DFT results

- Ba6MgAg intermetallic in #139: HSE06 (remark: without LO-TO splitting) top optical phonon 149 cm-1
- CrCoPt6 intermetallic in #99: LDA (VWN) net moment 0.00 μB/atom
- ZrIr7 intermetallic in #225, +1% uniaxial strain along [110]: PBEsol volume 14.7 Å³/atom
- SnSi4Ge4C in #8, +0.75% biaxial strain in the (100) plane: GFN1-xTB (tight binding) energy relative to the unstrained cell 1.070 meV/atom, mean in-plane stress, positive in tension 1.099 GPa
- RhMn3Ag2 intermetallic in #6: HSE06 density of states within about 0.2 eV of the Fermi level 0.391 states/eV per atom, spin polarisation near the Fermi level -13.63 %, largest spin moment on one atom 4.579 μB
- KTlAu2I4 (potassium thallium gold iodide) in #23: LC-ωPBE volume 39.5 Å³/atom
- YbFe2Ge2 (ytterbium iron germanide) in #139, spins ferromagnetic: PBEsol energy of formation -0.44 eV/atom
- C4H6N2O2Ge in #59: r2SCAN+D3(BJ) volume 11.0 Å³/atom
- LaFeSi (lanthanum iron silicide) in #129, +3% biaxial strain in the (100) plane: SevenNet-0 (machine-learned potential) volume 20.8 Å³/atom
- Ba5N2SeS in #8: HSE06 (remark: doubtful: two programs disagree under PBEsol) energy of formation -1.18 eV/atom
- Ni2SnBi in P3m1: optB88-vdW density of states within about 0.4 eV of the Fermi level 0.561 states/eV per atom
- CaLaY2Te4 (calcium lanthanum yttrium telluride) in #74, Imma order with 62% unlike pairs: HSE06 (remark: doubtful: it includes the strain energy of another functional's geometry) energy relative to the P2/m order 19.81 meV/atom
- CsRbLa2O4 (cesium rubidium lanthanum oxide) in #187, -1% uniaxial strain along [1-100]: SevenNet-l3i5 (machine-learned potential) volume 20.8 Å³/atom
- Rh3Co4Ni intermetallic in #25: r²SCAN volume 12.1 Å³/atom
- Ti2Rh2CoCuAl2 in P-4m2: PET-OMat-S (machine-learned potential) lowest optical phonon at the zone centre (negative if imaginary) 101.0 cm⁻¹
- Hg2MnPN4 in Fmm2: r²SCAN energy of formation 0.14 eV/atom